Computed values

tetragonal Ba2Au4Ge3Sb in P-4m2, #115 was studied in r2SCAN, where its interband ε2 at 0.5 eV equals 69, its interband ε2 at 0.75 eV equals 39, its interband ε2 at 1 eV equals 28, its interband ε2 at 1.25 eV equals 18, its interband ε2 at 1.5 eV equals 15 and its interband ε2 at 2 eV equals 12.

hexagonal LuRhSn in P-62m, #189 was studied in r2SCAN, where its interband ε2 at 0.5 eV equals 48, its interband ε2 at 0.75 eV equals 26, its interband ε2 at 1 eV equals 15, its interband ε2 at 1.25 eV equals 16, its interband ε2 at 1.5 eV equals 17 and its interband ε2 at 2 eV equals 12.

Within r2SCAN, tetragonal Rh4PdIn5 in P4/mmm, #123 is found to have an interband ε2 at 0.5 eV of 68, an interband ε2 at 0.75 eV of 34, an interband ε2 at 1 eV of 20, an interband ε2 at 1.25 eV of 15, an interband ε2 at 1.5 eV of 13 and an interband ε2 at 2 eV of 12.

CaMgAuAl in Amm2 was studied in r2SCAN, where its interband ε2 at 3 eV equals 12 and its interband ε2 at 5 eV equals 3.8.

Within r2SCAN, tetragonal ScIr5P in P4/mmm, #123 is found to have an interband ε2 at 0.5 eV of 60, an interband ε2 at 0.75 eV of 52, an interband ε2 at 1 eV of 52, an interband ε2 at 1.25 eV of 32, an interband ε2 at 1.5 eV of 30 and an interband ε2 at 2 eV of 20.

Within r2SCAN, tetragonal La2NiZnC in P4/mmm, #123 is found to have an interband ε2 at 3 eV of 7.1 and an interband ε2 at 5 eV of 5.4.

tetragonal LaRuPdSi2 in I-4m2, #119 was studied in r2SCAN, where its interband ε2 at 3 eV equals 10 and its interband ε2 at 5 eV equals 7.7.

monoclinic VNi4Zn in C2/m, #12 was studied in r2SCAN, where its interband ε2 at 3 eV equals 13 and its interband ε2 at 5 eV equals 7.3.

Within r2SCAN, orthorhombic TiRuRhIr in Pmmm, #47 is found to have an interband ε2 at 0.5 eV of 65, an interband ε2 at 0.75 eV of 45, an interband ε2 at 1 eV of 44, an interband ε2 at 1.25 eV of 43, an interband ε2 at 1.5 eV of 32 and an interband ε2 at 2 eV of 37.

Within r2SCAN, antiperovskite Ca3AuN is found to have an interband ε2 at 0.5 eV of 68, an interband ε2 at 0.75 eV of 16, an interband ε2 at 1 eV of 6.3, an interband ε2 at 1.25 eV of 3.8, an interband ε2 at 1.5 eV of 3.2 and an interband ε2 at 2 eV of 2.1.

rhombohedral FeRh2Pd in R-3m, #166 was studied in r2SCAN, where its interband ε2 at 3 eV equals 14 and its interband ε2 at 5 eV equals 5.3.

Ti4RhIr2 in R-3m was studied in r2SCAN, where its interband ε2 at 0.5 eV equals 26, its interband ε2 at 0.75 eV equals 30, its interband ε2 at 1 eV equals 28, its interband ε2 at 1.25 eV equals 26, its interband ε2 at 1.5 eV equals 26 and its interband ε2 at 2 eV equals 20.

tetragonal AgTeSe2 in I4/mmm, #139 was studied in r2SCAN, where its interband ε2 at 0.5 eV equals 107, its interband ε2 at 0.75 eV equals 71, its interband ε2 at 1 eV equals 33, its interband ε2 at 1.25 eV equals 16, its interband ε2 at 1.5 eV equals 8.3 and its interband ε2 at 2 eV equals 3.7.

Within r2SCAN, tetragonal CrPd5Au2 in I4/mmm, #139 is found to have an interband ε2 at 0.5 eV of 73, an interband ε2 at 0.75 eV of 45, an interband ε2 at 1 eV of 37, an interband ε2 at 1.25 eV of 30, an interband ε2 at 1.5 eV of 21 and an interband ε2 at 2 eV of 14.

tetragonal MgCu4P3 in P4/mmm, #123 was studied in r2SCAN, where its interband ε2 at 0.5 eV equals 35, its interband ε2 at 0.75 eV equals 22, its interband ε2 at 1 eV equals 7.0, its interband ε2 at 1.25 eV equals 6.5, its interband ε2 at 1.5 eV equals 5.2 and its interband ε2 at 2 eV equals 11.

tetragonal Zr2MnGa in P4/mmm, #123 was studied in r2SCAN, where its interband ε2 at 3 eV equals 15 and its interband ε2 at 5 eV equals 8.7.

Within r2SCAN, monoclinic CaNiCu in Cm, #8 is found to have an interband ε2 at 3 eV of 8.6 and an interband ε2 at 5 eV of 4.4.

Ca2Cu6Ge5 in I4/mmm was studied in r2SCAN, where its interband ε2 at 3 eV equals 9.7 and its interband ε2 at 5 eV equals 7.6.

hexagonal Zr4C2SbTe in P-6m2, #187 was studied in r2SCAN, where its interband ε2 at 3 eV equals 11 and its interband ε2 at 5 eV equals 11.

Within r2SCAN, rhombohedral Ca4PuH10 in R-3m, #166 is found to have an interband ε2 at 0.5 eV of 1.9, an interband ε2 at 0.75 eV of 2.0, an interband ε2 at 1 eV of 1.7, an interband ε2 at 1.25 eV of 3.4, an interband ε2 at 1.5 eV of 3.5 and an interband ε2 at 2 eV of 1.9.

La2AgIn in Fm-3m was studied in r2SCAN, where its interband ε2 at 0.5 eV equals 32, its interband ε2 at 0.75 eV equals 61, its interband ε2 at 1 eV equals 37, its interband ε2 at 1.25 eV equals 27, its interband ε2 at 1.5 eV equals 23 and its interband ε2 at 2 eV equals 18.

Within r2SCAN, cubic BaAgAu4 in F-43m, #216 is found to have an interband ε2 at 3 eV of 8.2 and an interband ε2 at 5 eV of 4.1.

Within r²SCAN+rVV10, monoclinic Ca5Au2Sb5 in C2/m, #12 is found to have an interband ε2 at 0.5 eV of 5.1, an interband ε2 at 0.75 eV of 7.8, an interband ε2 at 1 eV of 12, an interband ε2 at 1.25 eV of 17, an interband ε2 at 1.5 eV of 17 and an interband ε2 at 2 eV of 13.

tetragonal YRuRhP2 in I-4m2, #119 was studied in r2SCAN, where its interband ε2 at 3 eV equals 13 and its interband ε2 at 5 eV equals 10.

tetragonal La2IrPd3Ga4 in P-4m2, #115 was studied in r2SCAN, where its interband ε2 at 0.5 eV equals 78, its interband ε2 at 0.75 eV equals 52, its interband ε2 at 1 eV equals 43, its interband ε2 at 1.25 eV equals 27, its interband ε2 at 1.5 eV equals 19 and its interband ε2 at 2 eV equals 16.

Within r2SCAN, orthorhombic La2Ga3Ge4 in Cmce, #64 is found to have an interband ε2 at 0.5 eV of 46, an interband ε2 at 0.75 eV of 58, an interband ε2 at 1 eV of 62, an interband ε2 at 1.25 eV of 55, an interband ε2 at 1.5 eV of 46 and an interband ε2 at 2 eV of 33.

Within r2SCAN, cubic HfZrMoPd in F-43m, #216 is found to have an interband ε2 at 3 eV of 13 and an interband ε2 at 5 eV of 8.7.

orthorhombic Sn2GeTe3 in Immm, #71 was studied in r²SCAN+rVV10, where its interband ε2 at 0.5 eV equals 19, its interband ε2 at 0.75 eV equals 43, its interband ε2 at 1 eV equals 64, its interband ε2 at 1.25 eV equals 66, its interband ε2 at 1.5 eV equals 91 and its interband ε2 at 2 eV equals 35.

Within r2SCAN, tetragonal Sc5RuPt4 in P4/mmm, #123 is found to have an interband ε2 at 3 eV of 6.5 and an interband ε2 at 5 eV of 18.

La2Pd4As3Te in P-4m2 was studied in r2SCAN, where its interband ε2 at 3 eV equals 10 and its interband ε2 at 5 eV equals 8.7.

Pd5Zn2Sb in Fmm2 was studied in r2SCAN, where its interband ε2 at 3 eV equals 10 and its interband ε2 at 5 eV equals 6.3.

tetragonal LaMgAu2Ga in I-4m2, #119 was studied in r2SCAN, where its interband ε2 at 3 eV equals 11 and its interband ε2 at 5 eV equals 5.9.